DFT results

At the r2SCAN+rVV10 level, an O atom (in ClH3MoO3; bonded to H and Mo; accepting an H bond from O; one of 2 alike) of the adsorbed product of the step O-MoCl2(OH)2* + H2O → O-MoCl(OH)3* + HCl (earlier: MoCl5 binds at O-H and loses Cl as HCl, then H2O replaces the grafted group's Cl with OH, releasing HCl (twice)) on α-cristobalite SiO2(101) slab with single (Q3) silanols at a coverage of 4.9 nm⁻² (surface coverage 0.61 nm⁻²) (remark: the product may have lower forms) shows a bond distance R(O–H) of 0.96 Å, a bond distance R(O–Mo) of 1.94 Å, a H-bond distance as acceptor, measured to the H on the donor O of 1.68 Å and a vertical offset Δz from the highest non-H atom of the pre-adsorption surface of 1.1 Å. According to r2SCAN+rVV10, a surface O atom (bonded to H and Al, and to Si of the adsorbate; 0.1 Å below the adsorbate-free surface's top heavy atom) beside intact adsorbed SiH2I2 on amorphous Al2O3 surface with OH at an areal density of 7.2 nm⁻² (surface coverage 0.90 nm⁻²) (remark: one small patch, and a learned potential made the glass; the surface is metastable, as it has a lower form; partly dissociated, with a bond stretched by over 18%; a bond of the surface opens) has a bond distance R(O–H) of 0.96 Å, a bond distance R(O–Al) of 1.87 Å and an O(surface)-Si(adsorbate) bond distance of 1.80 Å.